Simulation summary

monoclinic HfO2 (P21/c), Si–Sr complex (Si_{Hf}–Sr_{Hf}), charge -1, spin 1/2, about C1 symmetry, nucleus: Hf with 7 O at 2.05 to 2.23 Å, 2.16 Å from the atom with the most spin; HSE06 (remark: this charge is never the stable one); net spin on the atom (in its Voronoi cell): -0.005 electrons; net d spin on the atom (in its PAW sphere): -0.005 electrons
4H-SiC (P63mc), Si–C complex (Si_{C}–C_{i}), 4H polytype, charge +1, spin 1/2, on the quasi-cubic site of C, about Cs symmetry, nucleus: Si with 4 C at 1.85 to 1.88 Å, 2.76 Å from the atom with the most spin, mean of 2 alike; r2SCAN on HSE06 geometries (remark: this charge is never the stable one); net spin on the atom (in its Voronoi cell): 0.040 electrons